Computed values

Formula	Symmetry	Case	Method	Remark	Result	experiment
MgSn2O3	Pmmn	sheet, 2 layers	r²SCAN+D3(BJ)	-	valence band maximum below the vacuum level 4.59 eV	-
beta-Si3N4	P63/m	Ir substituting for Si, 1 in 18	mBJ	doubtful	theoretical largest spacing between adjacent energy levels near the Fermi level 1.592 eV	undoped Si3N4 (amorphous): band gap 5.0 eV (298 K)